Relaxed structures from a DFT study of these cases:
- a Ga dangling bond (backed by three N) with added H near the interface of Si3N4 on GaN(1-100)
- a Ga dangling bond (backed by three N) near the interface of Si3N4 on GaN(1-100)

They can include metastable forms and reference structures, such as a clean host or a free molecule. Learned potentials proposed many of the starting structures, and made any amorphous part.

A periodic cell (Ga80H18N150Si50, charge +2), relaxed in HSE06:
298
Lattice="12.7344 0 0 0 10.3688 0 -0.7444 -0.0573 24.4299" pbc="T T T"
H 7.715 9.9 0.001
Ga 4.685 2.414 0.461
Ga 10.941 2.437 0.538
Ga 7.787 2.586 0.46
N 4.557 4.462 0.526
N 1.427 9.604 0.61
Ga 1.465 2.522 0.669
N 10.83 4.452 0.748
N 1.296 4.568 0.687
N 7.691 4.6 0.7
N 10.845 9.689 0.693
Ga 1.279 7.684 0.914
Ga 4.558 7.741 0.926
Ga 10.834 7.723 0.938
N 4.736 9.682 0.852
Ga 7.715 7.705 0.974
N 7.771 9.643 0.984
N 9.339 1.942 1.544
Ga 12.541 10.329 1.522
N 3.095 1.921 1.6
N 12.545 1.913 1.557
N 6.254 1.98 1.579
Ga 2.952 5.127 1.578
Ga 3.034 10.331 1.641
Ga 9.355 0.004 1.74
Ga 6.105 5.118 1.688
Ga 9.28 5.129 1.742
Ga 12.445 5.136 1.693
N 2.915 7.078 1.743
Ga 6.222 0.043 1.796
N 6.101 7.053 1.837
N 12.419 7.096 1.843
N 9.284 7.066 1.881
Ga 3.024 2.549 3.447
Ga 9.341 2.545 3.446
Ga 12.524 2.531 3.437
N 2.971 4.503 3.438
N 12.53 9.708 3.421
Ga 6.183 2.559 3.456
N 6.129 4.497 3.51
N 9.308 4.484 3.548
N 12.494 4.483 3.51
N 2.979 9.687 3.472
Ga 2.94 7.723 3.565
Ga 6.129 7.739 3.619
Ga 9.313 7.74 3.649
Ga 12.481 7.749 3.617
N 6.168 9.701 3.587
N 9.358 9.703 3.555
N 1.402 1.921 4.37
N 4.593 1.918 4.41
N 7.763 1.919 4.412
N 10.939 1.915 4.393
Ga 1.373 5.128 4.4
Ga 4.536 5.141 4.426
Ga 1.379 10.336 4.378
Ga 4.554 10.336 4.439
Ga 10.966 10.335 4.42
Ga 7.718 5.14 4.458
Ga 10.913 5.13 4.456
N 1.356 7.087 4.478
N 4.523 7.094 4.492
N 7.713 7.091 4.526
N 10.906 7.085 4.531
Ga 7.764 10.34 4.469
Ga 1.39 2.546 6.23
N 1.379 9.689 6.229
Ga 10.938 2.54 6.252
Ga 4.575 2.555 6.256
Ga 7.752 2.551 6.264
N 1.383 4.499 6.254
N 4.554 4.506 6.27
N 7.726 4.498 6.291
N 10.916 4.49 6.295
Ga 1.367 7.728 6.295
Ga 4.541 7.737 6.311
Ga 7.723 7.733 6.335
Ga 10.912 7.725 6.336
N 4.548 9.693 6.271
N 7.756 9.688 6.287
N 10.957 9.684 6.264
N -0.194 1.906 7.189
N 2.977 1.92 7.186
N 6.16 1.923 7.21
N 9.349 1.907 7.195
Ga -0.211 5.122 7.187
Ga 2.967 5.139 7.195
Ga 6.139 5.141 7.211
Ga 9.316 5.124 7.214
N -0.221 7.079 7.22
N 2.951 7.093 7.221
N 6.128 7.096 7.242
N 9.31 7.078 7.241
Ga -0.189 10.321 7.18
Ga 2.954 10.334 7.168
Ga 6.151 10.338 7.159
Ga 9.359 10.323 7.162
Ga -0.185 2.526 9.038
Ga 9.349 2.536 9.04
Ga 2.986 2.57 9.024
N -0.207 4.477 9.034
Ga -0.236 7.715 9.033
Ga 2.953 7.74 9.033
N -0.176 9.671 9.03
N 2.965 9.697 9.01
N 6.156 9.705 8.981
N 9.355 9.663 8.983
Ga 6.164 2.571 9.055
N 2.986 4.518 9.051
N 6.147 4.514 9.058
N 9.298 4.483 9.065
Ga 6.131 7.748 9.059
Ga 9.292 7.709 9.058
Ga 7.766 10.33 9.849
Ga 4.567 0.015 9.859
Ga 10.915 5.082 9.936
N 10.892 7.037 9.939
Ga 10.943 10.283 9.893
N 1.422 1.903 9.995
N 7.765 1.921 10.001
N 10.953 1.867 9.973
N 4.558 1.972 10.012
Ga 1.382 5.124 9.95
Ga 7.711 5.126 10.023
Ga 4.578 5.153 10.002
N 1.353 7.085 9.951
N 4.535 7.107 9.978
N 7.699 7.08 10.03
Ga 1.407 10.319 9.978
N 7.775 9.649 11.635
N 4.62 9.754 11.644
Ga 10.832 7.644 11.739
Ga 1.306 7.739 11.739
N 10.952 9.585 11.697
Ga 1.468 2.532 11.825
Ga 10.988 2.462 11.813
Ga 7.792 2.574 11.847
N 10.909 4.402 11.757
N 1.409 4.479 11.787
Ga 4.48 7.798 11.761
Ga 4.566 2.651 11.864
N 7.657 4.523 11.902
N 4.613 4.599 11.881
Ga 7.643 7.718 11.856
N 1.446 9.693 11.856
Ga 6.231 0.026 12.492
N -0.319 6.992 12.646
Ga 9.364 10.161 12.571
N 6.175 1.932 12.659
Ga -0.228 4.982 12.702
N 2.855 7.106 12.715
Ga -0.207 10.285 12.72
N 9.388 1.722 12.799
N -0.09 1.883 12.758
Ga 9.33 4.911 12.771
Ga 2.951 5.159 12.759
N 9.28 6.905 12.786
Ga 3.147 10.323 12.763
N 6.006 7.331 12.921
N 3.039 1.914 12.981
Ga 6.119 5.25 13.034
H 6.167 2.126 13.66
H 12.013 9.92 14.123
Si 2.686 7.98 14.239
N 3.897 9.145 14.158
N 8.899 9.149 14.201
Si -0.315 7.571 14.257
Si 5.479 8.447 14.315
N 6.509 9.829 14.297
N 9.289 3.864 14.375
N -0.275 4.097 14.361
N 3.176 4.339 14.411
Si 9.216 7.441 14.441
Si 9.604 2.184 14.509
Si -0.084 2.424 14.463
Si 2.917 2.656 14.644
N 1.081 8.489 14.622
N 10.816 7.909 14.904
N 6.024 4.967 14.991
N 11.188 1.807 15.122
Si 7.895 10.06 15.276
N 1.405 2.16 15.394
Si 4.477 4.401 15.526
N 8.407 6.293 15.499
N 0.056 6.432 15.453
H 11.222 0.932 15.626
N 8.634 1.2 15.653
N 2.816 7.096 15.686
N 4.277 2.636 15.799
Si -0.414 4.875 15.85
N 5.563 7.542 15.752
Si 9.158 4.639 15.87
H 10.868 8.223 15.87
Si 6.728 6.258 16.052
Si 1.223 7.472 16.097
H 7.29 3.492 16.509
N 10.737 4.853 16.516
N 7.699 9.043 16.59
Si 4.157 7.092 16.687
H 6.749 8.69 16.666
N 2.212 0.11 16.901
N 8.234 3.526 16.889
N 4.26 5.358 16.982
Si 1.614 1.759 17.135
H 1.571 4.884 17.078
N 0.616 4.568 17.21
Si 8.657 1.872 17.344
Si 4.413 2.239 17.471
N 0.782 8.033 17.583
H 9.89 9.771 17.65
N 6.604 6.237 17.89
Si 1.029 9.731 17.874
N 12.032 9.956 17.945
N 4.773 0.599 18.019
Si 8.513 9.463 18.018
N 2.838 2.532 18.126
Si 10.836 5.363 18.122
N 3.825 8.095 18.058
Si 3.421 9.844 18.096
N 5.62 3.285 18.229
N 7.723 0.667 18.32
N 0.231 2.021 18.252
N 10.101 2.118 18.294
Si 5.361 5.08 18.257
N 10.88 7.054 18.316
Si 12.071 8.215 18.493
Si 11.505 1.06 18.722
Si 0.361 3.73 18.697
H 2.345 6.186 18.857
Si 6.18 0.272 19.037
N 9.317 5.136 18.978
N 8.428 8.06 18.988
N 11.567 4.24 19.221
N 2.09 9.854 19.242
Si 6.822 7.492 19.296
Si 9.963 3.534 19.426
Si 9.521 6.84 19.417
Si 3.422 7.007 19.412
N 6.007 8.997 19.403
N 4.777 5.871 19.711
Si 2.749 2.904 19.846
Si 5.794 2.767 19.903
N 1.56 4.189 19.891
H 7.502 4.356 19.899
N -0.144 8.375 20.089
H 5.363 8.941 20.188
N 11.052 0.466 20.368
N 6 1.174 20.509
N 4.308 3.283 20.471
Si 1.486 8.938 20.529
N 6.95 3.839 20.586
N 2.819 7.83 20.811
N 9.451 2.839 20.938
H 12.081 3.359 20.943
N 2.133 1.832 21.007
N 9.974 6.886 21.024
N 6.868 7.229 21.019
Si 4.785 4.798 21.114
H 10.68 6.178 21.239
Si 11.871 9.51 21.181
H 6.927 6.269 21.318
H 2.837 1.238 21.428
Si 1.734 4.992 21.447
N -0.627 2.526 21.518
Si 10.613 1.714 21.565
N 0.694 9.792 21.811
Si 8.016 3.236 21.886
N 3.338 5.168 21.879
Si 0.957 2.316 22.146
Si 5.884 1.01 22.308
N 1.176 6.393 22.362
Si 9.772 7.827 22.4
H 11.553 3.929 22.458
Si 2.619 7.471 22.509
Si 6.935 8.27 22.459
N 10.971 9.058 22.533
N 1.167 3.931 22.628
N 5.574 4.855 22.682
N 8.51 9.035 22.651
N 5.74 9.591 22.673
N 7.113 2.104 22.907
N 8.44 4.605 22.857
N 11.44 4.864 22.851
N 2.686 9.187 23.1
N 10.14 1.322 23.196
N 4.422 1.256 23.299
Si 0.315 5.212 23.436
Si 4.066 5.283 23.435
Si 9.831 10.022 23.393
Si 1.216 10.086 23.39
Si 6.99 5.33 23.531
Si 4.185 9.923 23.535
N 1.027 1.397 23.56
Si 9.942 5.158 23.585
N 9.879 6.819 23.741
N 3.739 6.918 23.668
N 6.888 7.027 23.654
H -0.015 6.787 24.09

A periodic cell (Ga80H18N150Si50, charge +1, net moment 1 μB), relaxed in HSE06:
298
Lattice="12.7344 0 0 0 10.3688 0 -0.7444 -0.0573 24.4299" pbc="T T T"
H 7.71 9.901 -0.002
Ga 4.684 2.417 0.454
Ga 10.941 2.436 0.529
Ga 7.786 2.589 0.454
N 4.559 4.465 0.524
N 1.428 9.605 0.614
Ga 1.466 2.526 0.66
N 10.829 4.453 0.749
N 1.294 4.572 0.694
N 7.691 4.603 0.699
N 10.845 9.689 0.692
Ga 1.28 7.683 0.909
Ga 4.554 7.745 0.93
Ga 10.836 7.723 0.931
N 4.734 9.686 0.854
Ga 7.714 7.707 0.968
N 7.769 9.645 0.983
N 9.339 1.944 1.542
Ga 12.542 10.331 1.517
N 3.095 1.926 1.599
N 12.544 1.916 1.555
N 6.254 1.984 1.578
Ga 2.953 5.13 1.574
Ga 3.031 10.335 1.636
Ga 9.355 0.006 1.735
Ga 6.103 5.122 1.683
Ga 9.28 5.132 1.738
Ga 12.444 5.139 1.69
Ga 6.22 0.047 1.793
N 2.913 7.081 1.751
N 6.102 7.057 1.838
N 12.417 7.098 1.845
N 9.284 7.07 1.878
Ga 9.339 2.549 3.442
Ga 12.522 2.535 3.432
Ga 3.023 2.553 3.443
N 2.97 4.507 3.439
N 12.528 9.713 3.421
Ga 6.181 2.564 3.453
N 6.127 4.503 3.509
N 9.306 4.489 3.547
N 12.492 4.487 3.511
N 2.977 9.693 3.472
Ga 2.937 7.728 3.566
Ga 6.128 7.743 3.618
Ga 9.312 7.744 3.646
Ga 12.479 7.753 3.616
N 6.166 9.707 3.587
N 9.357 9.708 3.553
N 1.4 1.926 4.369
N 4.591 1.924 4.41
N 7.761 1.925 4.411
N 10.937 1.92 4.392
Ga 1.371 5.133 4.399
Ga 4.535 5.147 4.425
Ga 1.377 10.341 4.377
Ga 4.552 10.341 4.438
Ga 10.964 10.34 4.418
Ga 7.716 5.145 4.457
Ga 10.911 5.134 4.456
N 1.353 7.091 4.48
N 4.522 7.1 4.494
N 7.712 7.096 4.526
N 10.904 7.09 4.532
Ga 7.763 10.345 4.467
Ga 1.387 2.551 6.23
N 1.375 9.694 6.228
Ga 10.936 2.546 6.252
Ga 4.572 2.561 6.256
Ga 7.75 2.557 6.263
N 1.38 4.504 6.254
N 4.551 4.512 6.27
N 7.723 4.504 6.291
N 10.913 4.495 6.295
Ga 1.363 7.733 6.297
Ga 4.538 7.743 6.313
Ga 7.721 7.739 6.335
Ga 10.909 7.731 6.338
N 4.545 9.7 6.27
N 7.753 9.694 6.286
N 10.954 9.69 6.263
N -0.197 1.911 7.188
N 2.974 1.926 7.185
N 6.157 1.93 7.208
N 9.346 1.913 7.194
Ga -0.214 5.127 7.189
Ga 2.964 5.145 7.197
Ga 6.136 5.148 7.213
Ga 9.313 5.13 7.216
N 2.948 7.099 7.222
N 6.126 7.103 7.241
N 9.308 7.084 7.243
N 12.51 7.083 7.221
Ga -0.193 10.325 7.182
Ga 2.95 10.339 7.17
Ga 6.149 10.344 7.158
Ga 9.357 10.329 7.164
Ga -0.189 2.529 9.041
Ga 9.347 2.541 9.042
Ga 2.981 2.575 9.026
N -0.21 4.48 9.033
Ga -0.241 7.717 9.037
Ga 2.948 7.745 9.038
N -0.18 9.675 9.027
N 2.959 9.702 9.008
N 6.152 9.712 8.977
N 9.35 9.67 8.982
Ga 6.16 2.578 9.057
N 2.982 4.523 9.051
N 6.143 4.521 9.058
N 9.295 4.489 9.063
Ga 9.289 7.714 9.064
Ga 6.127 7.755 9.061
Ga 4.563 0.021 9.859
Ga 10.912 5.086 9.941
N 10.889 7.041 9.941
Ga 7.761 10.337 9.852
Ga 10.94 10.284 9.899
N 1.418 1.905 9.994
N 7.761 1.929 9.998
N 10.949 1.87 9.972
N 4.554 1.979 10.009
Ga 1.377 5.127 9.956
Ga 7.708 5.135 10.027
Ga 4.574 5.16 10.005
N 1.349 7.088 9.953
N 4.531 7.114 9.978
N 7.694 7.088 10.027
Ga 1.401 10.319 9.985
N 7.768 9.66 11.632
N 4.616 9.763 11.638
N 10.949 9.585 11.695
Ga 1.462 2.528 11.831
Ga 10.985 2.462 11.819
Ga 7.79 2.583 11.849
N 10.903 4.402 11.756
N 1.404 4.475 11.787
Ga 10.831 7.642 11.751
Ga 1.294 7.735 11.751
Ga 4.475 7.806 11.767
Ga 4.561 2.657 11.867
N 7.654 4.532 11.901
N 4.607 4.604 11.879
Ga 7.639 7.73 11.86
N 1.438 9.691 11.855
Ga 6.226 0.033 12.502
N -0.319 6.978 12.649
Ga 9.361 10.165 12.572
N 6.171 1.943 12.652
Ga -0.233 4.973 12.711
N 2.852 7.103 12.709
Ga -0.214 10.268 12.739
N 9.383 1.73 12.794
N -0.094 1.869 12.755
Ga 9.327 4.926 12.776
Ga 2.944 5.162 12.762
N 9.265 6.922 12.772
Ga 3.141 10.326 12.763
N 6 7.343 12.92
N 3.035 1.918 12.981
Ga 6.114 5.266 13.035
H 6.163 2.131 13.655
N 3.88 9.152 14.144
H 11.991 9.913 14.135
Si 2.679 7.983 14.235
N 8.896 9.172 14.191
Si -0.317 7.5 14.291
Si 5.471 8.477 14.322
N 6.468 9.868 14.31
N 9.29 3.871 14.373
N -0.297 4.071 14.358
N 3.171 4.341 14.412
Si 9.24 7.461 14.437
Si 9.596 2.189 14.51
Si -0.094 2.406 14.463
Si 2.911 2.658 14.649
N 1.07 8.47 14.617
N 10.836 7.751 14.94
N 6.018 4.976 14.986
N 11.177 1.792 15.122
Si 7.875 10.068 15.258
N 1.401 2.154 15.396
N 0.171 6.363 15.443
Si 4.473 4.41 15.526
N 8.409 6.3 15.49
H 11.2 0.901 15.598
N 8.616 1.212 15.646
N 2.852 7.124 15.686
N 4.271 2.645 15.805
N 5.576 7.555 15.75
Si 9.17 4.655 15.866
Si -0.386 4.853 15.853
Si 6.738 6.269 16.042
H 10.897 7.734 15.956
Si 1.253 7.458 16.097
H 7.306 3.503 16.494
N 10.754 4.858 16.511
N 7.702 9.051 16.578
Si 4.178 7.107 16.691
H 6.751 8.702 16.666
N 2.218 0.115 16.902
N 8.245 3.539 16.886
N 4.265 5.367 16.981
Si 1.613 1.761 17.144
H 1.573 4.878 17.101
N 0.627 4.532 17.224
Si 8.658 1.879 17.334
Si 4.413 2.243 17.476
N 0.789 8.032 17.575
H 9.897 9.78 17.639
N 6.609 6.244 17.885
Si 1.033 9.729 17.868
N 12.039 9.954 17.947
N 4.776 0.603 18.023
Si 8.52 9.469 18.002
N 2.84 2.532 18.137
Si 10.85 5.357 18.121
N 3.836 8.101 18.066
Si 3.423 9.846 18.1
N 5.619 3.288 18.232
N 7.727 0.673 18.317
N 0.233 2.012 18.266
N 10.104 2.119 18.291
Si 5.368 5.085 18.253
N 10.89 7.052 18.304
Si 12.079 8.217 18.484
Si 11.506 1.054 18.724
Si 0.367 3.717 18.718
H 2.351 6.185 18.855
Si 6.189 0.278 19.035
N 9.327 5.138 18.974
N 8.438 8.065 18.977
N 11.571 4.237 19.229
N 2.09 9.853 19.241
Si 6.833 7.498 19.289
Si 9.966 3.532 19.423
Si 9.529 6.842 19.404
Si 3.424 7.007 19.411
N 6.023 9.004 19.403
N 4.784 5.873 19.705
Si 5.791 2.774 19.907
Si 2.751 2.9 19.86
N 1.564 4.184 19.908
H 7.509 4.35 19.894
N -0.144 8.371 20.084
H 5.357 8.94 20.169
N 11.046 0.458 20.366
N 6 1.177 20.51
N 4.309 3.287 20.486
Si 1.486 8.934 20.526
N 6.957 3.839 20.584
N 2.821 7.835 20.808
N 9.451 2.836 20.935
N 2.119 1.824 21.004
H 12.069 3.371 20.967
N 9.982 6.89 21.014
N 6.877 7.229 21.013
Si 4.78 4.809 21.111
H 10.693 6.186 21.225
Si 11.872 9.508 21.175
H 6.94 6.268 21.308
H 2.795 1.186 21.399
N -0.635 2.535 21.538
Si 1.745 4.987 21.464
Si 10.62 1.712 21.56
N 0.693 9.785 21.809
Si 8.02 3.234 21.881
N 3.349 5.227 21.87
Si 0.954 2.324 22.149
Si 5.883 1.01 22.305
N 1.159 6.392 22.358
Si 9.777 7.826 22.394
H 11.562 3.907 22.479
Si 2.621 7.445 22.5
Si 6.937 8.268 22.453
N 10.974 9.058 22.533
N 8.513 9.032 22.649
N 1.208 3.923 22.655
N 5.578 4.853 22.68
N 5.742 9.59 22.673
N 7.114 2.105 22.906
N 8.445 4.602 22.858
N 11.45 4.851 22.862
N 2.686 9.179 23.102
N 10.136 1.321 23.194
N 4.426 1.252 23.303
Si 0.328 5.199 23.429
Si 4.07 5.293 23.43
Si 9.832 10.02 23.388
Si 1.217 10.08 23.385
Si 6.992 5.331 23.526
Si 4.182 9.918 23.532
N 1.022 1.39 23.56
Si 9.949 5.156 23.581
N 9.885 6.817 23.735
N 3.742 6.923 23.68
N 6.891 7.028 23.651
H 0.001 6.803 24.087

A periodic cell (Ga80H19N150Si50, charge -1), relaxed in r2SCAN:
299
Lattice="12.7344 0 0 0 10.3688 0 -0.7444 -0.0573 24.4299" pbc="T T T"
Ga 7.786 2.59 0.45
Ga 4.68 2.422 0.456
Ga 10.945 2.442 0.535
N 4.556 4.468 0.527
N 1.421 9.606 0.616
Ga 1.464 2.527 0.671
N 1.288 4.575 0.699
N 7.69 4.606 0.699
N 10.843 9.691 0.692
N 10.825 4.459 0.75
Ga 1.274 7.688 0.919
Ga 10.833 7.727 0.936
Ga 4.552 7.75 0.934
N 4.736 9.691 0.855
Ga 7.711 7.715 0.966
N 7.769 9.652 0.976
N 9.336 1.948 1.533
Ga 12.539 10.337 1.531
N 3.094 1.931 1.603
N 12.543 1.92 1.561
N 6.256 1.989 1.569
Ga 2.95 5.131 1.582
Ga 3.03 10.342 1.647
Ga 9.354 0.012 1.739
Ga 6.102 5.125 1.691
Ga 9.275 5.135 1.746
Ga 12.438 5.141 1.702
N 2.912 7.085 1.75
Ga 6.221 0.053 1.798
N 6.102 7.061 1.836
N 12.411 7.102 1.849
N 9.279 7.074 1.877
Ga 6.184 2.568 3.449
Ga 9.336 2.553 3.439
N 2.972 4.509 3.433
N 12.527 9.72 3.424
Ga 12.532 2.536 3.458
Ga 3.011 2.553 3.466
N 6.128 4.506 3.509
N 9.302 4.492 3.547
N 12.486 4.488 3.508
N 2.976 9.699 3.474
N 9.353 9.708 3.548
Ga 2.936 7.738 3.572
Ga 6.127 7.746 3.623
Ga 12.476 7.764 3.625
N 6.17 9.707 3.582
Ga 9.31 7.747 3.651
Ga 1.376 -0.007 4.4
N 1.4 1.94 4.395
N 4.605 1.924 4.389
N 7.761 1.928 4.404
N 10.924 1.92 4.372
Ga 1.37 5.143 4.393
Ga 4.53 5.144 4.436
Ga 4.555 10.344 4.444
Ga 10.959 10.343 4.426
Ga 7.715 5.149 4.467
Ga 10.911 5.133 4.468
N 1.351 7.102 4.468
N 4.522 7.096 4.487
N 7.71 7.099 4.528
N 10.9 7.087 4.528
Ga 7.763 10.349 4.474
Ga 10.918 2.535 6.246
Ga 4.591 2.551 6.248
N 1.381 4.544 6.217
N 1.374 9.676 6.225
Ga 7.751 2.563 6.27
N 4.551 4.509 6.271
N 7.722 4.51 6.291
N 10.911 4.492 6.296
Ga 1.362 7.725 6.301
Ga 4.544 7.735 6.317
Ga 7.72 7.743 6.346
Ga 10.901 7.723 6.344
N 4.562 9.678 6.257
N 7.752 9.695 6.283
N 10.935 9.67 6.252
Ga 1.39 2.575 6.352
N 12.467 1.847 7.134
N 3.048 1.857 7.131
Ga 6.148 -0.018 7.164
N 6.171 1.935 7.204
N 9.333 1.917 7.19
Ga -0.208 5.126 7.205
Ga 2.957 5.144 7.216
Ga 9.314 5.133 7.23
Ga 6.134 5.151 7.226
N 2.953 7.101 7.219
N 6.128 7.105 7.248
N 12.505 7.085 7.216
Ga -0.206 10.3 7.18
Ga 2.962 10.311 7.168
Ga 9.354 10.335 7.172
N 9.302 7.086 7.25
H 1.392 3.193 8.14
Ga 9.367 2.549 9.049
Ga -0.074 2.57 8.983
Ga 2.872 2.609 8.971
Ga -0.247 7.711 9.045
Ga 2.955 7.741 9.047
N -0.182 9.66 9.023
N 2.958 9.689 9.008
N 6.147 9.732 8.977
N 9.346 9.688 8.985
Ga 6.144 2.59 9.063
N -0.256 4.539 9.061
N 6.152 4.534 9.063
N 9.286 4.498 9.067
N 3.027 4.581 9.082
Ga 9.283 7.736 9.079
Ga 6.131 7.779 9.076
Ga 7.755 -0.008 9.868
Ga 4.547 0.055 9.86
N 10.985 1.891 9.945
N 10.876 7.06 9.947
Ga 10.951 10.311 9.899
N 4.521 2.008 9.981
N 7.763 1.951 9.991
Ga 1.378 5.125 9.952
Ga 10.89 5.108 9.961
Ga 4.593 5.187 10.025
Ga 7.71 5.156 10.037
N 1.351 7.089 9.95
N 4.546 7.139 9.99
N 7.692 7.11 10.038
Ga 1.397 10.291 10.009
N 1.429 1.834 10.086
N 7.755 9.689 11.638
N 4.608 9.79 11.639
N 10.947 9.598 11.687
Ga 10.987 2.456 11.799
Ga 7.799 2.601 11.848
Ga 4.556 2.669 11.839
N 10.893 4.401 11.763
N 1.405 4.46 11.789
Ga 1.295 7.721 11.752
Ga 10.831 7.657 11.761
Ga 4.487 7.833 11.779
Ga 1.46 2.506 11.86
N 4.615 4.62 11.893
N 7.66 4.555 11.907
Ga 7.649 7.766 11.89
N 1.428 9.665 11.879
Ga 6.22 0.058 12.536
N 6.169 1.978 12.634
N -0.308 6.959 12.638
Ga 9.358 10.156 12.613
Ga -0.237 4.957 12.703
N 2.858 7.098 12.71
N 9.385 1.743 12.787
N -0.104 1.847 12.773
Ga 9.332 4.964 12.788
Ga 2.943 5.162 12.76
N 9.268 6.951 12.771
Ga -0.231 10.245 12.755
Ga 3.132 10.336 12.766
N 6 7.378 12.939
N 3.043 1.927 12.998
Ga 6.12 5.3 13.039
H 6.153 2.163 13.639
N 3.841 9.171 14.148
H 11.954 9.882 14.14
Si 2.67 7.986 14.226
N 8.969 9.215 14.211
Si -0.3 7.424 14.301
N 9.294 3.892 14.376
N -0.314 4.046 14.355
N 3.162 4.354 14.423
Si 9.279 7.556 14.442
Si 5.455 8.562 14.353
N 6.368 9.982 14.368
Si 9.58 2.201 14.503
Si -0.113 2.385 14.466
Si 2.915 2.664 14.649
N 1.057 8.453 14.621
N 6.021 5.005 14.996
N 10.881 7.52 14.97
N 11.159 1.788 15.144
Si 7.873 10.055 15.181
N 1.4 2.153 15.403
N 0.285 6.291 15.426
Si 4.475 4.429 15.524
N 8.426 6.336 15.5
H 11.16 0.861 15.554
N 8.574 1.245 15.627
N 2.877 7.151 15.691
N 4.276 2.658 15.809
Si -0.36 4.827 15.85
N 5.576 7.584 15.757
Si 9.179 4.694 15.857
Si 6.763 6.316 16.032
H 10.935 7.292 15.956
Si 1.275 7.447 16.093
H 7.327 3.528 16.453
N 10.777 4.857 16.518
N 7.686 9.061 16.546
Si 4.195 7.122 16.69
H 6.712 8.81 16.684
N 2.231 0.113 16.895
N 8.249 3.575 16.889
N 4.264 5.378 16.989
Si 1.618 1.761 17.138
H 1.586 4.871 17.113
N 0.645 4.511 17.237
Si 8.649 1.896 17.293
Si 4.426 2.245 17.47
N 0.798 8.023 17.572
H 9.907 9.777 17.572
Si 1.041 9.724 17.849
N 6.613 6.263 17.901
Si 8.533 9.476 17.944
N 12.046 9.953 17.939
N 4.787 0.602 18.026
N 2.85 2.521 18.144
Si 10.863 5.349 18.125
N 3.845 8.103 18.082
Si 3.432 9.847 18.1
N 5.623 3.294 18.236
N 7.743 0.677 18.309
N 0.236 2.007 18.273
N 10.101 2.124 18.277
Si 5.372 5.096 18.25
N 10.905 7.044 18.303
Si 12.084 8.217 18.468
Si 11.501 1.054 18.704
Si 0.372 3.709 18.726
H 2.323 6.207 18.861
Si 6.212 0.279 19.026
N 9.333 5.141 18.979
N 8.464 8.087 18.961
N 11.578 4.231 19.245
N 2.088 9.854 19.238
Si 6.863 7.513 19.273
Si 9.964 3.527 19.411
Si 9.538 6.849 19.39
Si 3.416 7.004 19.412
N 6.045 9.01 19.409
N 4.752 5.851 19.708
Si 5.801 2.776 19.903
Si 2.762 2.889 19.864
N 1.572 4.175 19.917
H 7.515 4.357 19.887
N -0.146 8.366 20.079
H 5.331 8.935 20.13
N 11.04 0.453 20.358
N 6.017 1.179 20.506
N 4.319 3.267 20.504
Si 1.484 8.935 20.519
N 6.967 3.843 20.581
N 2.823 7.839 20.815
N 9.455 2.835 20.933
N 2.118 1.819 21.012
H 12.07 3.361 20.962
N 9.978 6.893 21.009
N 6.883 7.22 20.999
Si 4.772 4.802 21.114
H 10.687 6.184 21.216
Si 11.87 9.504 21.168
H 7.026 6.263 21.284
H 2.783 1.161 21.396
N -0.634 2.529 21.54
Si 1.742 4.985 21.468
Si 10.621 1.707 21.553
N 0.691 9.786 21.807
Si 8.027 3.237 21.876
N 3.343 5.207 21.882
Si 0.954 2.324 22.156
Si 5.885 1.013 22.294
N 1.154 6.398 22.357
Si 9.781 7.829 22.39
Si 6.934 8.266 22.439
H 11.555 3.901 22.479
Si 2.616 7.458 22.506
N 10.98 9.058 22.536
N 8.511 9.035 22.638
N 1.201 3.924 22.663
N 5.577 4.85 22.684
N 5.736 9.586 22.663
N 7.118 2.106 22.9
N 8.444 4.609 22.853
N 11.443 4.849 22.857
N 2.682 9.187 23.107
N 10.141 1.322 23.192
N 4.426 1.258 23.298
Si 0.321 5.204 23.433
Si 4.069 5.292 23.434
Si 9.833 10.023 23.389
Si 1.207 10.081 23.387
Si 6.988 5.335 23.526
Si 4.181 9.925 23.532
N 1.013 1.391 23.565
Si 9.946 5.159 23.583
N 6.891 7.033 23.647
N 9.888 6.822 23.735
N 3.743 6.927 23.678
H 0.009 6.797 24.099
H 6.969 9.857 24.422
